Calculated properties

Q: What does AM05 give for CaCuGa2Ge [I4mm]?
A: The density of states within about 0.2 eV of the Fermi level is 0.223 states/eV per atom.

Task: estimate the BEEF-vdW result for Mo₂InC [R3m].
Answer: density of states within about 0.2 eV of the Fermi level 0.625 states/eV per atom and mean Fermi velocity 4.185 10⁵ m/s

Q: What does MS-PBEl give for FeHfF₆ [R3̄m] (remark: doubtful: the run may have ended in a false, metastable or unconverged electronic or spin state)?
A: The density of states within about 0.2 eV of the Fermi level is 0.664 states/eV per atom and the spin polarisation near the Fermi level is -100 %.

Q: What does vdW-DF-cx give for La₅Ag [P4/mmm] (ε_biax = +3% in the (110) plane)?
A: The density of states within about 0.2 eV of the Fermi level is 1.461 states/eV per atom, the energy relative to the unstrained cell is 8.158 meV/atom and the mean in-plane stress, positive in tension is 1.325 GPa.

Task: estimate the HSE06 result for BaPdZnIn [R3m] (at the lattice parameters of BaAuZnIn).
Answer: density of states within about 0.2 eV of the Fermi level 0.497 states/eV per atom and mean Fermi velocity 5.418 10⁵ m/s

Q: What does r2SCAN give for Ti2PdAl3 [R-3m]?
A: The density of states within about 0.2 eV of the Fermi level is 0.483 states/eV per atom, the spin polarisation near the Fermi level is -9.81 % and the largest spin moment on one atom is 0.988 μB.

Task: estimate the PBEsol+D3(BJ) result for LaCuAl₂Ga [I4mm] (ε_biax = -3% in the (001) plane).
Answer: density of states within about 0.2 eV of the Fermi level 0.248 states/eV per atom, energy relative to the unstrained cell 14.27 meV/atom and mean in-plane stress, positive in tension -4.370 GPa

Task: estimate the TM result for MoRh [Cmmm] (at the lattice parameters of VRh).
Answer: density of states within about 0.2 eV of the Fermi level 0.864 states/eV per atom and mean Fermi velocity 3.579 10⁵ m/s

Task: estimate the TM result for CoSn₂ [I4/mcm] ([100] axis strained uniaxially by +1.2%).
Answer: density of states within about 0.2 eV of the Fermi level 0.450 states/eV per atom, energy relative to the unstrained cell 1.449 meV/atom and uniaxial stress, positive in tension 2.550 GPa

Q: What does HSE06 give for AuAgZnIn [F4̄3m]?
A: The density of states within about 0.2 eV of the Fermi level is 0.170 states/eV per atom and the mean Fermi velocity is 17.21 10⁵ m/s.

Task: estimate the HSE12 result for Zr2Fe2Al [Immm] (-3% uniaxial strain along [100]).
Answer: density of states within about 0.2 eV of the Fermi level 0.389 states/eV per atom, energy relative to the unstrained cell 8.084 meV/atom and uniaxial stress, positive in tension -5.507 GPa

Task: estimate the SG4 result for half-Heusler CuMgBi (at 3 GPa).
Answer: density of states within about 0.2 eV of the Fermi level 0.186 states/eV per atom and mean Fermi velocity 7.959 10⁵ m/s

Task: estimate the HSE06 result for CrCo₂Al [Fm3̄m] (ε_biax = +1% in the (001) plane).
Answer: density of states within about 0.2 eV of the Fermi level 0.309 states/eV per atom, spin polarisation near the Fermi level 66.90 %, largest spin moment on one atom 1.192 μB, energy relative to the unstrained cell 1.812 meV/atom and mean in-plane stress, positive in tension 2.643 GPa

Task: estimate the r2SCAN result for VTi2SiC4 [P3m1] (-1.5% uniaxial strain along [11-20], other dimensions held).
Answer: density of states within about 0.2 eV of the Fermi level 0.319 states/eV per atom, energy relative to the unstrained cell 2.696 meV/atom and uniaxial stress, positive in tension -4.920 GPa

Q: What does LDA give for Ag₂CuSbTe₄ [I4̄2m]?
A: The density of states within about 0.2 eV of the Fermi level is 0.457 states/eV per atom, the shear modulus (Hill average) is 11.19 GPa, the Young's modulus (Hill average) is 31.40 GPa, the elastic constant C11 is 65.81 GPa, the elastic constant C12 is 47.85 GPa and the elastic constant C13 is 49.19 GPa.

Task: estimate the HSE06 result for Mo₂TaVC₄ [R3̄m].
Answer: density of states within about 0.2 eV of the Fermi level 0.394 states/eV per atom

Task: estimate the OFR2 result for ScMnCo₄ [F4̄3m].
Answer: density of states within about 0.2 eV of the Fermi level 1.000 states/eV per atom, spin polarisation near the Fermi level -73.05 % and largest spin moment on one atom 3.660 μB

Q: What does r2SCAN+SOC give for SrAgZn₂In [Imm2]?
A: The density of states within about 0.2 eV of the Fermi level is 0.490 states/eV per atom.

Task: estimate the OFR2 result for HfNb₄ [R3̄m].
Answer: density of states within about 0.2 eV of the Fermi level 1.421 states/eV per atom

Task: estimate the AM05 result for Sc3Zn [I4/mmm].
Answer: density of states within about 0.2 eV of the Fermi level 1.653 states/eV per atom and mean Fermi velocity 1.763 10⁵ m/s

Q: What does AM05+SOC give for VIr [Pm3̄m]?
A: The density of states within about 0.2 eV of the Fermi level is 1.653 states/eV per atom, the largest spin moment on one atom is 1.129 μB and the largest orbital moment on one atom, in size is 0.051 μB.

Task: estimate the MS2 result for AlZn₃ [R3̄m] (+3% biaxial strain in (0001), no Poisson relaxation).
Answer: density of states within about 0.2 eV of the Fermi level 0.292 states/eV per atom and mean Fermi velocity 14.05 10⁵ m/s

Task: estimate the r2SCAN+SOC result for TiNbMo₄ [P3̄m1].
Answer: density of states within about 0.2 eV of the Fermi level 0.747 states/eV per atom

Q: What does r2SCAN-L give for NbW₃Ti₂C₃ [P3m1]?
A: The density of states within about 0.2 eV of the Fermi level is 0.443 states/eV per atom.